DFT results

r2SCAN run on Al2GeO4F2 [Pnma] finished: d_NN(Ge–O) = 1.75 Å, d_NN(Al–F) = 1.82 Å
r2SCAN+U run on ilmenite-type MnGeO3 [R-3], (10-11) facet, top layer O, then Ge finished: γ_surf = 1.23 J m-2
r2SCAN run on Mg3HfRh4 [P4/mmm], (101) surface, ending in half a plane of Rh over MgHf and, on the other side, ending in half a plane of Rh over 2 Mg finished: average surface energy of the two slab faces = 2.11 J m-2, mean direction-averaged surface stress (tensile positive) = 1.4 N/m
r2SCAN+rVV10 run on SnTe2 [Pbca], (001) facet, top layer Te, then Sn finished: mean tensile surface stress (τ_11 + τ_22)/2 = 0.6 N/m
r2SCAN with HSE06 band edges run on trirutile-type Bi2MgO6, Bi-site Sn (remark: further charges may be stable) finished: 0–0 transition energy for electron capture starting from charge state 0 = 0.52 eV, relaxation energy for electron capture in charge state 0 = 0.55 eV, average phonon energy for electron capture in charge state 0 = 52 meV, HR factor S, lower limit (e⁻ capture, charge state 0) = 10.5, classical energy barrier to non-radiative electron capture by the defect in charge state 0 = 0.00 eV
r2SCAN run on Fe3Ga2 [R-3m], (0001) facet, top layer half a layer of Fe, then Ga finished: γ_surf = 1.46 J m-2
r2SCAN run on Ti2PdC [P6_3/mmc], (10-11) facet, top layer Ti, then C and, on the other side, top layer Pd, then Ti and C finished: average surface energy of the two slab faces = 2.06 J m-2, mean direction-averaged surface stress (tensile positive) = 1.1 N/m
r2SCAN run on CaGa2As2 [R-3m], (10-11) facet, top layer Ga, then As, from the bulk band edges finished: IP = 3.22 eV
PBE0 run on cubic Y2O3 [Ia-3], Si on Y's site next to Si on Y's site finished: complex binding energy (positive means attraction) for Si(Y) (q = +1) + Si(Y) (q = +2) -> (Si(Y)-Si(Y)) (q = +3) = 0.55 eV, complex binding energy (positive means attraction) for Si(Y) (q = +1) + Si(Y) (q = +1) -> (Si(Y)-Si(Y)) (q = +2) = 0.69 eV
HSE06 run on Al2O3 [C2/m], He migration by the interstitial mechanism, θ-phase, charge 0 finished: E_m along [0 1 0] = 0.81 eV
PBE0 run on HfZrO4 [Pc], Ga on Hf's site next to Sc on Hf's site, an ordered alloy (remark: the host may rearrange around Ga_Hf–Sc_Hf(0)) finished: (0/-2) CTL above the VBM = 1.67 eV
r2SCAN run on YMg4Cu [Cmmm], (110) facet, top layer half a layer of Mg, then Mg and Mg finished: displacement of surface magnesium atoms away from the middle of the slab = -0.22 Å